DFT results

At the r2SCAN+U level, low-temperature orthorhombic La2NiO4 shows a shear modulus of 70 GPa and a Young's modulus of 181 GPa.
According to r2SCAN+rVV10, Li2 Se3 Sn1 (Cmc21) has a shear modulus of 12 GPa and a Young's modulus of 32 GPa.
At the r2SCAN+rVV10 level, Ge4SiSe6 (Cc) shows a shear modulus of 7 GPa and a Young's modulus of 18 GPa.
According to r2SCAN+rVV10, Bi3 Sc4 Se1 (P4/mmm) has a shear modulus of 40 GPa and a Young's modulus of 102 GPa.
According to DFT-r2SCAN, La2CuGa (Amm2) has a shear modulus of 19 GPa and a Young's modulus of 50 GPa.
According to r2SCAN+U, KNaMnO2 (C2/m) has a shear modulus of 22 GPa and a Young's modulus of 55 GPa.
At the DFT-r2SCAN level, Ag4 Ge2 Hg1 S7 (Cc) shows a shear modulus of 14 GPa and a Young's modulus of 39 GPa.
At the DFT-r2SCAN level, chalcopyrite MgGeP2 shows a shear modulus of 35 GPa and a Young's modulus of 90 GPa.
According to DFT-r2SCAN, ZrMoN2 (P63/mmc) has a shear modulus of 124 GPa and a Young's modulus of 326 GPa.
According to DFT-r2SCAN, Si1 W1 (P213) has a shear modulus of 141 GPa and a Young's modulus of 356 GPa.
At the r2SCAN+rVV10 level, Al1 K1 Te2 (I4/mcm) shows a shear modulus of 16 GPa and a Young's modulus of 39 GPa.
According to DFT-r2SCAN, C1 Ga1 Ta3 (Cmcm) has a shear modulus of 105 GPa and a Young's modulus of 274 GPa.